Calculated properties

Task: estimate the r²SCAN+rVV10//rev-vdW-DF2 result for BH3 coadsorbed with acac on Rh(111) (acac preadsorbed at 1.9 nm⁻²) (1.57 nm² cell, acac: acetylacetonate) (remark: the same calculation in rev-vdW-DF2 missed its lab check on clean surfaces; the slab's lower magnetic state isn't used).
Answer: adsorption energy (negative if bound) -2.85 eV

Task: estimate the ωB97M-V//ωB97X-D3(BJ) result for gaseous OsI (name: osmium monoiodide) (remark: not checked against measurements; includes a large, rough spin-orbit shift; not a one-electron transition, so may not be a spectrum's first strong band; probably a little low, as the bonds to iodine come out too short).
Answer: vertical electron affinity 1.57 eV and anion vertical detachment energy 1.89 eV

Q: What does transition-state theory on optB88-vdW//r²SCAN+rVV10 give for the reaction N-H* + butanal → N-(butanal·H)* on a-Si3N4 surface bearing 4.3 NH2 groups and 4.3 NH groups per nm² (lateral cell area 1.16 nm², under 10 Pa of gas) (remark: r2SCAN+rVV10 missed its lab check on sticking probabilities; includes a surface proton's move; its edge-sharing tetrahedra may be unusually reactive; one patch of a glass that a learned potential made; the product can fall back, so it assumes a further step that takes 1 s; the slab has a lower form; with estimated vibrations)?
A: The log10 of the net rate per site in s⁻¹, ignoring competing reactions (150 °C) is -13.4, the log10 of the net rate per site in s⁻¹, ignoring competing reactions (250 °C) is -13.7, the log10 of the net rate per site in s⁻¹, ignoring competing reactions (350 °C) is -13.8 and the log10 of the net rate per site in s⁻¹, ignoring competing reactions (450 °C) is -13.9.

Q: What does r²SCAN on r²SCAN+rVV10 geometries give for one H2O molecule in Si28B6P4O75 model of BPSG with three B and two P for every 14 Si (deepest energy well in a single cell, centered 1.99 Å from the closest atom of the undisturbed matrix, with a closest contact of 1.54 Å between H and O) (remark: not checked against measurements; the glass is a bond-switching model)?
A: The solution energy (from the free gas, negative if bound) is -0.84 eV.

Q: What does DD-RSH-CAM give for a carbon dopant on an arsenic site (C_As) in arsenic selenide (C2/m, no. 12) (4i site, CN = 3 (Se), mean d = 2.47 Å) (remark: this method missed its lab check)?
A: The highest stable charge is 1 e and the lowest stable charge is -1 e.

Task: estimate the scalar-relativistic r²SCAN result for a pair of neutral As and Rh atoms in vacuum (lowest state found, φ defined by V(r) = (Z_1Z_2e²/4πε_0r)φ(r)) (remark: not checked against measurements).
Answer: screening function (0.3 Å apart) 0.130, screening function (0.35 Å apart) 0.101, screening function (0.4 Å apart) 0.0805, screening function (0.45 Å apart) 0.0655, screening function (0.5 Å apart) 0.0519 and screening function (0.6 Å apart) 0.0331

Q: What does B2GP-PLYP-D3(BJ)//ωB97X-D3(BJ) give for gaseous HfCp2H (name: bis(cyclopentadienyl)hydridohafnium) (remark: not checked against measurements)?
A: The vertical ionization energy is 5.69 eV and the adiabatic ionization energy is 5.64 eV.

Q: What does transition-state theory on ωB97M-V//r²SCAN+rVV10 give for the reaction O-H* + HfCl4 → O-HfCl3* + HCl at a full inhibitor layer of 2,2,6,6-tetramethyl-3,5-heptanedione (enol) (bound by Hthd + OH* → C11H19O2* + H2O; 1.4 per nm²) on amorphous SiO2 film surface with an areal OH density of 4.1/nm² (lateral cell area 1.45 nm², under 10 Pa of gas) (remark: not checked against measurements; a higher saddle may lie on the way; an unconfirmed saddle; one patch of a glass that a learned potential made; the reference layer relaxed to a lower form; the slab has a lower form; with estimated vibrations)?
A: The log10 of the net rate per site in s⁻¹, ignoring competing reactions (150 °C) is 4.1, the log10 of the net rate per site in s⁻¹, ignoring competing reactions (250 °C) is 3.8 and the log10 of the net rate per site in s⁻¹, ignoring competing reactions (350 °C) is 3.1.